{"compound": "(110) surface of ZnF2", "system": "top Zn atom (originally bonded to 5 F) carrying 2 NMe2 (the surface has 2 F fewer), 1.65 nm² supercell", "method": "r2SCAN+rVV10", "remark": "a state may be metastable", "Bader charge of the Zn atom [e]": 1.22, "total Bader charge of the ligands [e]": -0.91, "outward displacement of the Zn atom [Å]": 1.83, "length of the Zn atom's shortest bond to the surface [Å]": 2.06, "number of the Zn atom's remaining bonds to the surface": 2}